First-principles data

According to DFT-r2SCAN, Ti at the Co site of the Σ3 (112) symmetric tilt grain boundary about [1-10] in fluorite CoSi2 (areal solute density 2.89 atoms/nm²) has a d_min(Ti-Si) of 2.43 Å, a d_min(Ti-Co) of 2.73 Å, a Bader charge of the Ti solute of 1.28 e and a dilation normal to the GB plane relative to the clean GB of 0.07 Å.